Simulation summary

At the DFT (LDA) level, neutral antisite Zn on the Ca sublattice in Ca2ZnNSb (space group No. 123) (30-atom cell) shows a density of states within about 0.4 eV of the Fermi level of 0.134 states/eV per atom.

According to DFT-PBEsol, neutral antisite Au on the Sn sublattice (next to 1 Ag, 2 Au and 3 Pd) in Pd2AuAgSn4 (space group No. 10) (32-atom cell) has a density of states within about 0.4 eV of the Fermi level of 0.413 states/eV per atom.

At the DFT (LDA) level, neutral antisite In on the Sc sublattice in MgSc2InN (space group No. 123) (30-atom cell) shows a density of states within about 0.4 eV of the Fermi level of 0.292 states/eV per atom.

According to DFT-HSE06, Au substituting for Pd in PdNi7 (space group Fm-3m) (1 in 4) (remark: doubtful: the run may have ended in a false, metastable or unconverged electronic or spin state) has a density of states within about 0.4 eV of the Fermi level of 0.317 states/eV per atom, a net spin moment of the cell of 26.22 μB and a largest spin moment on one atom of 1.153 μB.

According to DFT-PBEsol, BaPt2As (space group Fddd) has a density of states within about 0.4 eV of the Fermi level of 0.413 states/eV per atom.

According to v2-sregTM, Si substituting for Ga (next to 4 N) in Ga3AlN3As (space group Cm) (8.33% Si) has a density of states within about 0.4 eV of the Fermi level of 0.092 states/eV per atom.

According to DFT-PBEsol, Pt2CoCu4 (space group No. 12) has a density of states within about 0.4 eV of the Fermi level of 0.623 states/eV per atom, a spin polarisation near the Fermi level of -40.53 % and a largest spin moment on one atom of 1.646 μB.

At the optB88-vdW level, As substituting for Ge (9-fold site) in LaNi6Ge4 (space group P-6m2) (1 in 12) shows a density of states within about 0.4 eV of the Fermi level of 0.599 states/eV per atom.

According to DFT-HSE06, a neutral Pd vacancy defect (9-fold site) in MgZrPd (space group No. 157) (27-atom cell) (remark: doubtful: the average over energy may be far from the value at the Fermi level itself, and can even change the other way) has a density of states within about 0.4 eV of the Fermi level of 0.646 states/eV per atom.

At the optB88-vdW level, substitutional Sb on the Au site in Nb3Au2 (space group No. 139) (1 in 10) shows a density of states within about 0.4 eV of the Fermi level of 0.622 states/eV per atom.

At the r2SCAN+SOC level, Zn substituting for Ga in Y5Ru2Ga (space group Fmmm) (1 in 4) shows a density of states within about 0.4 eV of the Fermi level of 0.706 states/eV per atom.

At the DFT-r2SCAN level, cubic Mo4GaSe8 shows a density of states within about 0.4 eV of the Fermi level of 0.463 states/eV per atom, a spin polarisation near the Fermi level of -29.94 % and a largest spin moment on one atom of 0.212 μB.